PdSb₂O₆ (P-31m, no. 162) by DFT-r2SCAN => magnetic moment 0.00 μB per atom
LiBa₂In₃ (Cm, no. 8) by r²SCAN+rVV10 (remark: the magnetic order is undecided) => magnetic moment 0.09 μB per atom
LaBi₇Zn₁₆V₈O₄₈ (P1, no. 1) by DFT-r2SCAN => magnetic moment 0.00 μB per atom
OsSbTe (P21/c) by DFT-HSE06 => magnetic moment 0.00 μB per atom